First-principles data

Crystal & System & Method & Remark & Force on SiF$_{2}$(OH) at 127.3 fs (positive back toward the surface) [eV/Å] & Force on SiF$_{2}$(OH) at 164.8 fs (positive back toward the surface) [eV/Å] & Force on SiF$_{2}$(OH) at 204.96 fs (positive back toward the surface) [eV/Å] \\
\hline
rearranged form of amorphous SiO2 with free OH, then modified (added HF: 5.5 per nm²) & recoil ejection of SiF2(OH) from the surface, kick along the outward normal to the group SiF2(OH) as a whole, which has 1 Si-O bond to the surface and whose Si lies 1.40 Å below the highest atom, 1.45 nm² cell at 0 K, one trajectory after a recoil of 14.24 eV & r2SCAN molecular dynamics & a learned potential made the glass & 0.19 & 0.03 & 0.09 \\